Calculated properties

PBEsol ΔSCF on r²SCAN+rVV10 geometries gives a surface Cu atom (bonded to 7 Cu, and to Si of the adsorbate; 0.1 Å above the adsorbate-free surface's top heavy atom; one of 2 alike) beside the adsorbed product of the step SiMe3(NMe2) → SiMe3* + NMe2* on clean Cu(110) (surface coverage 0.93 nm⁻²) (remark: its lab check passed, but had no case like this; the product may have lower forms) a BE(Cu 2p3/2) relative to the Fermi edge with single-line experimental calibration of 932.59 eV and a Cu 2p3/2 BE shift from the substrate signal of -0.22 eV.